1. SiMeCl3 adsorbed on bare α-Al2O3(0001), coverage 0.73 per nm², reacted: split into SiCH3Cl2 (on Al and O) and Cl (on Al), 1 Si-Cl bond opened: ωB97M-V//r²SCAN+rVV10 (remark: not checked against measurements; other products may be lower) adsorption energy with surface reaction, referenced to the gas-phase molecule (exothermic negative) -2.50 eV
2. atomic N adsorbed on Ge(100)-(2×1), with one H on each dimer atom, coverage 0.78 per nm², reacted: NH (with H from the surface, on Ge): r²SCAN+rVV10 (remark: not checked against measurements; other products may be lower) adsorption energy with surface reaction, referenced to the gas-phase molecule (exothermic negative) -3.84 eV